Computed values

YSc2Al9 (space group P4/mmm), element: H; r2SCAN; average binding energy of interstitial H -0.07 eV; volumetric strain ΔV/V0 due to filling with H 23.3 %; number of H atoms inserted per formula unit 8